r2SCAN+rVV10 run on bare Ir(111), band of the skeletal bend at Si bonded to three F and Ir (the lower in wavenumber of 2 such; 2 modes per cell) at the reacting site before the step F* + SiF3* → SiF4 (earlier: SiF4 dissociates at its bond to F), 1.0 nm² cell (remark: such values missed their lab check in r2SCAN+rVV10) finished: harmonic band position averaged over modes with intensities as weights = 314 cm⁻¹
DFT-r2SCAN run on rhombohedral gallium(III) oxide [R-3c], corundum structure, (0001)[-1100] shear, all other stress components relaxed (remark: not checked against measurements; in r2SCAN an instability sets in before the peak) finished: shear strain (engineering) at peak stress = 21 %
r2SCAN with HSE06 band edges run on Zn2SnO4 [P4122], substitutional Re on the Sn site (remark: such peaks were too low in GaN) finished: emission peak energy for radiative hole capture in charge state +1 = 0.93 eV
PBEsol on rescaled r2SCAN geometries run on an extra H atom in amorphous W36Si14N50, in one cell, at the highest saddle of the easiest endless path, with nearby atoms W 1.68, N 1.89, N 2.15 Å away, without zero-point energy (remark: not checked against measurements; for H in metallic glasses such barriers are mostly above the measured ones; a learned potential made the glass) finished: E_a for permeation from H2(g) per atom = 0.98 eV
r2SCAN on HSE06 geometries run on monoclinic hafnia [P21/c], Zr–Mg complex (Zr_Hf–Mg_Hf), charge -1, spin 1/2, about C1 symmetry, nucleus: O with 3 Hf at 2.04 to 2.18 Å, 2.71 Å from the atom with the most spin (remark: this charge is never the stable one; in a test radical the isotropic part was over 25% off the all-electron value) finished: Fermi contact hyperfine coupling a_iso of ¹⁷O = -13.3 MHz, electron–nuclear dipolar coupling constant T for ¹⁷O (A∥ = A_iso + 2T) = -10.5 MHz
r2SCAN-D4//ωB97X-D3(BJ) run on the gas-phase ion-pair formation e⁻ + Y(NH2)(OEt)2 → Y(NH2)(OEt)⁺ + OEt⁻ + e⁻ (remark: not checked against measurements) finished: thermochemical threshold at 0 K = 8.42 eV
DFT-r2SCAN run on amorphous In-Ga-Zn oxide (In:Ga:Zn = 1:2:1), O atom (bonded to 2 In, 1 Ga and 1 Zn; 2.87 Å from the defect) at interstitial H (charge -1; as H on metal; nearest metals Ga at 1.6 Å, Zn at 2.1 Å, In at 2.8 Å, Zn at 3.0 Å and Zn at 3.2 Å) (remark: such values missed their lab check; a learned potential made the glass; usually not the lowest form at this charge) finished: electric quadrupole coupling constant C_Q of the O-17 nucleus = 2.88 MHz, EFG tensor asymmetry = 0.72
LAK on r2SCAN geometries run on amorphous In-Zn-O with In:Zn = 2:1, O atom (bonded to 2 In and 2 Zn; 2.46 Å from the defect) at interstitial H (charge -1; as H on metal; nearest metals In at 1.8 Å, In at 2.1 Å, In at 2.4 Å, Zn at 3.0 Å and Zn at 3.1 Å) (remark: such values missed their lab check; a learned potential made the glass; usually not the lowest form at this charge) finished: electric quadrupole coupling constant C_Q of the O-17 nucleus = -1.77 MHz
LAK on r2SCAN geometries run on P-site-doped BP (F-43m) with 6.7×10²⁰ Se atoms per cm³ (1.56% of that sublattice), regularly spaced neutral dopants, constrained to the pristine r2SCAN cell, no SO coupling (remark: not checked against measurements) finished: Fermi energy measured from the bottom of the conduction band = 0.181 eV
optB86b-vdW on r2SCAN geometries run on Ti2N [P42/mnm], V migration by the vacancy mechanism, on Ti's site, paired with a vacancy of Ti (remark: not checked against measurements; activation energies built on it missed their lab check) finished: E_m (3D) = 2.77 eV, highest saddle-point energy for solute jumps, relative to the most stable solute–vacancy pair = 2.77 eV
PBEsol on HSE06 geometries run on quartz-type germania, H–Hf complex (H_i–Hf_Ge), charge 0, spin 1/2, about C1 symmetry, nucleus: O with 1 H at 0.98 Å, 1 Hf at 2.02 Å and 1 Ge at 2.18 Å, 2.18 Å from the atom with the most spin (remark: this charge is never the stable one) finished: Fermi contact hyperfine coupling a_iso of ¹⁷O = -126 MHz, electron–nuclear dipolar coupling constant T for ¹⁷O (A∥ = A_iso + 2T) = -22.2 MHz, ¹⁷O quadrupolar coupling constant C_Q = -5.36 MHz, Voronoi atomic spin population ρ = 0.145 electrons
DFT-PBEsol run on nickel disilicide, open step edge parallel to [11-2] between (111) terraces, fluorite structure, unreconstructed, terraces terminated by a complete Si-Ni-Si trilayer, single-layer step, from vicinal (375) with terrace width 9.5 Å, third most stable edge termination in PBEsol at mid-range chemical potentials, lowest-coordinated atom 4-fold Ni, Si deficit of 1 per period relative to bulk plus terraces (remark: the same calculation in r2SCAN+rVV10 missed its lab check) finished: step-edge formation energy per repeat (Δμ at the centre of the window between the elemental limits) = 1388 meV, step energy per unit length at chemical potentials midway between the pure-element limits = 210.2 meV/Å, step energy per repeat unit under Ni-rich conditions (Δμ_Ni = 0 relative to elemental Ni) = 1050 meV, step energy per repeat unit under Si-rich conditions (Δμ_Si = 0 relative to elemental Si) = 1726 meV
DFT (LDA) run on ZrO2 in the tetragonal P42/nmc structure with Pr replacing 18.8% of the cations, charge-balanced by vacancies on 4.69% of the O sites, stress-free, Zr26Pr6O61 SQS supercell, one configuration (remark: not checked against measurements; the tetragonal cell is distorted, and is tetragonal only on average; nearer to cubic than to tetragonal) finished: mean electronic dielectric constant = 5.35
DFT-HSE06 run on O vacancy with added H near the Si4O5N2/Si(001) interface, 0.6 Å deep in Si, measured from interface 2 (remark: one site in one model) finished: total spin magnetic moment (q = 0) = 1 Bohr magnetons, closest-neighbor bond length of the H atom, to Si, charge state 0 = 1.471 angstrom, partial charge of the hydrogen atom from intrinsic atomic orbitals, charge state 0 = -0.14 e, maximum on-site spin moment from Hirshfeld partitioning, on Si, charge state 0 = 0.46 Bohr magnetons
DFT-r2SCAN run on a-In–Ga–Zn–O with cation ratio In:Ga:Zn = 2:3:1, O atom (bonded to 1 In and 2 Ga; to 2 In and 2 Ga without the defect; 3.19 Å from the defect) at an O vacancy (charge +2; the missing O was bonded to 3 In; nearest metals In at 2.2 Å, In at 2.4 Å, In at 2.7 Å, Ga at 2.8 Å and Zn at 3.3 Å) (remark: such values missed their lab check; a learned potential made the glass) finished: electric quadrupole coupling constant C_Q of the O-17 nucleus = 4.70 MHz, EFG tensor asymmetry = 0.64
DFT-r2SCAN run on amorphous In-Ga-O with In:Ga = 1:5, Ga atom (bonded to 5 O; to 4 O without the defect; 3.62 Å from the defect) at an O vacancy (charge +2; the missing O was bonded to 3 Ga; nearest metals Ga at 2.2 Å, Ga at 2.3 Å, Ga at 2.3 Å, Ga at 3.4 Å and In at 3.4 Å) (remark: not checked against measurements; a learned potential made the glass; without the cell's charged background, about 0.2 eV higher per unit of positive charge; with the core hole its sign may differ) finished: initial-state chemical shift of the Ga 1s binding energy from its mean in the defect-free film = 0.05 eV, change in the atom's initial-state Ga 1s binding energy on introducing the defect = 0.30 eV
DFT-PBEsol run on amorphous SiO2 surface with 4.1 OH groups per nm², band of the Si-O stretch of O bonded to Mo and Si (the lower in wavenumber of 2 such; one mode per cell) at the reacting site before the step O-H* + (O)2MoCl3* → (O)3MoCl2* + HCl (earlier: MoCl5 binds at O-H and loses Cl as HCl, then the grafted group loses Cl as HCl to another O-H), 1.5 nm² supercell (remark: not checked against measurements; one small patch, and a learned potential made the glass; less sure, as it couples to atoms that were held) finished: surface-normal component of the infrared intensity per cell = 16 km/mol
DD-r2SCAN run on rutile tin dioxide, Zn dopant on a Sn site (Zn_Sn), total magnetic moment 2 μB for q = 0 and 1 μB for q = -1 (remark: the same atoms are lower as another defect; the carrier changes its orbital on the way; such barriers missed their lab check, and real ones can be far lower) finished: E_b,n (classical, CC diagram, q = 0 before capture) = 0.16 eV, ΔE_b for e⁻ capture (Marcus), initial charge state 0 = 0.19 eV, Marcus-theory energy barrier to hole capture, initial charge -1 = 0.03 eV
harmonic transition-state theory on optB88-vdW//rev-vdW-DF2 run on reaction MoOCl4* + H* → MoOCl3* + HCl* on Mo(321) precovered with 10.8 H per nm², 1.11 nm² surface supercell (remark: the same calculation in rev-vdW-DF2 missed its lab check on clean surfaces' barriers; it may split as it lands; close to its periodic image, so may depend on the cell's size; the path's real top is probably higher; only an estimate, as no saddle converged; may be too fast, as any rise to the separated fragments isn't counted; further bonds break past the saddle) finished: log10(k_f/s⁻¹) at 200 °C, per site at unit coverages = 4.2, log10(k_f/s⁻¹) at 300 °C, per site at unit coverages = 6.0, log10(k_f/s⁻¹) at 400 °C, per site at unit coverages = 7.3
r2SCAN on r2SCAN+rVV10 geometries run on clean GaN(10-10), surface Ga atom (bonded to 3 N, and to O of the adsorbate; 0.1 Å below the adsorbate-free surface's top heavy atom) beside intact adsorbed MeOH, adsorbed at an areal density of 1.01/nm² (remark: at best metastable, as a reacted form is lower) finished: ground-state q_Bader(Ga) = 1.63 e, Bader charge of Ga with the core hole (hole charge included) = 1.96 e
RPBE//rev-vdW-DF2 run on reaction Ru(Me-amd)2(CO)2* → Ru(Me-amd)(CO)2* + Me-amd* on Al/Ru-terminated RuAl(110), Me-amd: N,N'-dimethylacetamidinate (remark: this method puts whole depositions too far uphill) finished: ΔE_r (each adsorbed species calculated separately) = -1.34 eV
r2SCAN+rVV10 run on otherwise H-covered Si(110), band of the bend of SiH bonded to three Si (2 modes per cell) beside the reacting site before the step SnH4(g) → SnH3* + H* (at two bonded surface atoms (bare Si and bare Si)), 1.3 nm² cell (remark: not checked against measurements) finished: surface-normal component of the infrared intensity per cell = 1.2 km/mol
r2SCAN+rVV10 run on non-crystalline InGaZnO4, reaction Zn-O + NH3 → Zn-NH2 + H-O of one molecule with one Zn-O bond, at one 1.97 Å bond picked for a low transition state, with the attacked Zn bonded to 5 O, and the leaving O to 2 Zn, 1 Ga and 1 In at angles of 91°, 104° and 148° to the bond, before the molecule comes (remark: a learned potential made the glass) finished: Bader charge on Zn at the site of attack = 1.31 e, partial charge (Bader) on the leaving O = -1.30 e
r2SCAN+rVV10//rev-vdW-DF2 run on CHOH adsorbed on Si/Ti-terminated C54-TiSi2(131) (axes a < b < c) (remark: the same calculation in rev-vdW-DF2 missed its lab check) finished: E_form (ref. CH4(g), H2O(g), H2(g)) = 1.04 eV